Calculations on a missing oxygen atom near the interface of o-Hf0.5Zr0.5O2(100) on a-SiO2 (1.9 Å into the amorphous SiO2 from interface 1, at a site bonded to 2 Si) with r2SCAN (remark: one site in one model; the defect moves or rebonds away from this site; a nearby site is lower; a lower state of another sort isn't counted; not converged with the cell's size; the same calculation in HSE06 missed its lab check) yield a thermodynamic transition level (+2/0) with respect to the valence band maximum of orthorhombic Hf0.5Zr0.5O2 of 1.35 eV. With HISS, we obtain for H_i near the o-Hf0.5Zr0.5O2(100)/a-Al2O3 interface (2.5 Å into the amorphous Al2O3 from interface 2, bonded to 1 O at charge +1, bonded to 2 Al at charge -1) (remark: one site in one model; one charge is only metastable; the same calculation in HSE06 missed its lab check) a thermodynamic transition level (+1/0) with respect to the valence band maximum of orthorhombic Hf0.5Zr0.5O2 of 6.79 eV.